First-principles data

When the etch step (*O)2SiF(OH) + HF(g) + NH3(g) → (*O)2SiF2 + H2O(g) + NH3(g) (HF replacing OH, with NH3 as the proton's relay) on OH-terminated α-quartz SiO2(0001) (geminal silanols, 9.7 OH/nm²) (simulation cell of 1.44 nm²) is calculated with HSE06-D3(BJ)//r2SCAN+rVV10, the computed thin-slab bandgap (before the etch step, surface states included) is 7.45 eV, the slab HOMO energy vs. vacuum before the reaction step is -9.12 eV, the position of the slab's lowest empty level prior to reaction, with the vacuum level set to zero is -1.67 eV, the computed band gap E_g of the thin slab after reaction (surface states included, any gas-phase product removed) is 7.41 eV, the highest occupied eigenvalue of the reacted slab, referenced to the vacuum level, with no gas-phase products present is -9.10 eV and the slab LUMO energy vs. vacuum after reaction, with any gas-phase product removed is -1.69 eV.

When an Al atom (bonded to 6 O at 1.86 to 2.12 Å; 3.4 Å into the amorphous Al2O3 from the electrode's outer plane) in a stack of metal-insulator-metal structure with Pt(111) electrodes and an amorphous Al2O3 dielectric is calculated with r2SCAN ΔSCF (remark: atoms' shifts narrowly missed their lab check; one small model of the interface; the shift's zero is unsure by a few tenths of an eV; the frozen core made Al's shifts 12% off in test molecules), the Al 2p binding energy shift relative to the average in amorphous Al2O3 at 3 to 5.5 Å from the metal is 0.34 eV.

We ran r2SCAN ΔSCF on HSE06 geometries on a Si atom (bonded to 4 O at 1.58 to 1.74 Å; 2.3 Å from the defect's centre; 3.3 Å into the amorphous SiO2 from the interface) at interstitial H (charge +1; 4.3 Å into the amorphous SiO2 from the interface) in a stack of SiO2 on Si(110) (remark: atoms' shifts narrowly missed their lab check; one small model of the interface; the frozen core made Si's shifts 12% too large in test molecules) and found that its Si 2p core-level shift relative to the same atom in the defect-free structure is 1.55 eV.

When nickel in an interstitial position in monoclinic HfO2 (space group P21/c, No. 14) (charge -1, spin 1/2, about C1 symmetry, nucleus: O with 1 Ni at 1.94 Å and 3 Hf at 2.07 to 2.15 Å, 1.94 Å from the atom with the most spin) is calculated with r2SCAN on HSE06 geometries (remark: this charge is never the stable one), the ¹⁷O quadrupole coupling constant is -2.07 MHz and the Voronoi atomic spin population ρ is 0.066 electrons.

We ran rev-vdW-DF2 on CH2NH adsorbed on Si-terminated ZrSi2(021) (axes c < a < b) and found that its shortest C-Si distance (adsorbate C, surface Si) is 1.96 Å, its shortest N-Si distance (adsorbate N, surface Si) is 1.88 Å, its shortest N-Zr distance (adsorbate N, surface Zr) is 2.37 Å, its length of the C–H bond in the adsorbed state is 1.10 Å, its length of the C–N bond in the adsorbed state is 1.49 Å and its length of the N–H bond in the adsorbed state is 1.03 Å.

When gaseous GaEt2 (name: diethylgallium) is calculated with ωB97M-V//ωB97X-D3(BJ), the positive-ion energy change on relaxing from the neutral's geometry is -1.08 eV and the energy change of the anion on relaxation from the neutral geometry is -0.33 eV.

We ran PBE0-D3(BJ) on the gas-phase reaction SiCl3N(C(CH3)(NCH3))(CH3) → SiCl3NHCH3 + CH3NCCH2 (remark: not checked against measurements) and found that its enthalpy of reaction at 298 K is 169.4 kJ/mol and its Δ_rS(298 K, 1 bar) is 202 J/(mol K).

We ran r2SCAN+rVV10 on a surface Ru atom (bonded to 6 Al and 4 Ru, and to F of the adsorbate; level with the adsorbate-free surface's top heavy atom; one of 3 alike) beside reacted SF4 (split into FS (on Ru), F (on Al) and 2 × F (on Al and Ru)) on bare (110) face of RuAl (surface coverage 1.00 nm⁻²) (remark: other products may be lower) and found that its shortest Ru–Al bond length is 2.47 Å, its longest Ru–Al bond length is 2.70 Å, its d_min(Ru–Ru) is 2.75 Å, its maximum bond distance r_max(Ru–Ru) is 3.16 Å and its substrate–adsorbate bond distance d(Ru–F) is 2.39 Å.

We ran RPBE//r2SCAN+rVV10 on the reaction SiHCl* → SiH* + Cl* (decomposition of an adsorbed fragment; the group's Cl moves to a surface Ge atom that is three or more bonds from its site) bridging neighbouring atoms of two dimers in one row (Ge and Ge) on otherwise clean Si(001)-(2×1) with all first-layer atoms being Ge (A = 2.36 nm² per surface cell) (remark: not checked against measurements; a state with two lone dangling bonds may have a lower, spin-polarized form; the initial surface has a lower form) and found that its net energy change on reaction, ΔE is 0.04 eV.

We ran ωB97X-D3(BJ) on gaseous Pt(PF3) (name: (trifluorophosphine)platinum) and found that its zero-point energy is 0.295 eV, its lowest vibrational frequency in the harmonic approximation is 204 cm^-1 and its highest harmonic frequency is 933 cm^-1.

When CN(ads) on CoAl(110), mixed Al–Co termination (in-plane cell area 0.91 nm²) is calculated with optB88-vdW//rev-vdW-DF2 (remark: not checked against measurements; at best metastable in rev-vdW-DF2), the coverage-dependent average formation energy per adsorbate, θ = 8.8 nm⁻², relative to CH4, NH3 and H2 in the gas phase is 2.19 eV.

We ran B2GP-PLYP-D3(BJ)//ωB97X-D3(BJ) on the gas-phase dissociation GeCl3(acac) → GeCl2(acac) + Cl (acac: acetylacetonato) (remark: not checked against measurements) and found that its bond dissociation energy D_0 is 3.44 eV.

We ran r2SCAN + SOC + Boltzmann transport with a constant relaxation time on the yttrium cobalt germanide YCoGe2 (space group Cmcm, No. 63) (r²SCAN geometry, c < a < b setting) (remark: the same calculation in r2SCAN missed its lab check on Hall coefficients for a constant mean free path; so anisotropic that a polycrystal's value can lie far from the mean) and found that its ordinary Hall effect (OHE) coefficient in a weak a-axis magnetic field at 295 K (negative for electrons) is 2.79 ×10⁻¹⁰ m³/C, its low-field ordinary Hall constant at 295 K for a field applied along the b direction (positive if hole-like) is 0.607 ×10⁻¹⁰ m³/C, its initial slope dρ_H/dB of the ordinary Hall resistivity at 295 K for B ∥ c (negative if electron-like) is 1.32 ×10⁻¹⁰ m³/C and its 295 K ordinary Hall coeff. (low field, avg. over directions, − for electrons, + for holes) is 1.57 ×10⁻¹⁰ m³/C.

We ran r2SCAN+rVV10//rev-vdW-DF2 on the Si2H6* → SiH3SiH2* + H* step on ruthenium/silicon-terminated CsCl-type RuSi(110) (remark: the same calculation in rev-vdW-DF2 missed its lab check; an adsorbate has partly split; it probably has a faster way to split) and found that its transition-state energy relative to the adsorbed reactant is 0.60 eV.

When the gas-phase dissociative ionization e⁻ + SiBr4 → SiBr3 + Br⁺ + 2 e⁻ is calculated with ωB97M-V//ωB97X-D3(BJ) (remark: not checked against measurements), the thermochemical onset at 0 K is 15.46 eV.

When a rhenium atom occupying an aluminum lattice site in θ-CuAl2 (space group I4/mcm, No. 140) is calculated with RPBE (remark: not checked against measurements), the Ω_rel is -5.9 Å3, the slope of the defect formation energy versus biaxial strain in the (001) plane (tensile positive) is -12 meV/% and the strain derivative of the defect formation energy under uniaxial tension along [100] is -4 meV/%.

We ran LAK on r2SCAN geometries on an O atom (bonded to 3 Zn; 2.99 Å from the defect) at interstitial H (charge +1; as a hydroxyl; nearest metals Zn at 2.2 Å, Zn at 2.4 Å, Zn at 2.4 Å, Ga at 2.6 Å and Zn at 2.8 Å) in amorphous phase of In-Ga-Zn-O with 1:3:6 cation stoichiometry (remark: such values missed their lab check; a learned potential made the glass; includes a lasting rearrangement of the glass; the sign means little, as η is near 1) and found that its ¹⁷O NMR quadrupolar coupling parameter C_Q is -2.71 MHz.

We ran vdW-DF2 on Si(OEt)4 adsorbed on bare NiSi(010), in the setting Pnma, whose b is the shortest axis (undissociated, 0.44 molecules/nm²) (remark: not checked against measurements; the thin slab distorts; the surface is metastable, as it has a lower form) and found that its adsorption energy (negative if bound) is -0.72 eV.

We ran r2SCAN with HSE06 band edges on an yttrium atom occupying a beryllium lattice site in bromellite (BeO) (remark: less sure for a partly filled d or f shell; the host's gap may be too narrow; the carriers may be the host's own; this method missed its lab check) and found that its (0/+1) defect level above the top of the valence band is 7.79 eV and its (0/+1) defect level below the bottom of the conduction band is 1.78 eV.

When the Ir adatom on the Ir/Si-terminated (010) surface of MnP-type IrSi (bulk-terminated surface) is calculated with RPBE (remark: the same calculation in r2SCAN missed its lab check on pure metals' adatoms; the perfect crystal would probably distort at 0 K; this ideal face wouldn't be stable in equilibrium; the crystal distorts easily, so it may depend on the cell), the hopping barrier along [100] is 1.17 eV.

We ran r2SCAN on layered hexagonal AlN doped with 16.7 cat% Y, held flat (ε_xx = ε_yy = -1% referred to the wurtzite phase's (0001) plane, one SQS realization, Al40Y8N48) (remark: not checked against measurements) and found that its relative energy (wurtzite film = 0) is 466.7 meV per formula unit.

We ran RPBE at r2SCAN's lattice on Sn on Si's site next to interstitial H in diamond cubic Si (space group Fd-3m) (charge -1, C3v symmetry, local vibrational mode: the 2nd highest of 2, a bend or wag of H across its bond to Si, 2-fold degenerate) and found that its harmonic mode frequency ω (64-site supercell, Brillouin zone sampled at one point) is 764 cm^-1.

When a surface Cu atom (bonded to 2 H and 9 Cu; 0.1 Å above the adsorbate-free surface's top heavy atom) beside the adsorbed product of the step H2 → H* + H* (H2 dissociates at a bond to H) on Cu(111) (clean surface) (surface coverage 1.14 nm⁻²) is calculated with RPBE ΔSCF on r2SCAN+rVV10 geometries (remark: the product may have lower forms), the binding energy E_b of the copper 2p3/2 level with respect to the Fermi energy after calibration to one experimental line is 932.88 eV and the copper 2p3/2 core-electron binding energy shift (ΔCEBE) from the same level in the substrate is 0.07 eV.

We ran B2GP-PLYP-D3(BJ)//ωB97X-D3(BJ) on the gas-phase dissociation SiI(OMe)2 → SiI(OMe) + OCH3 (remark: not checked against measurements) and found that its bond dissociation energy D_0 is 2.98 eV.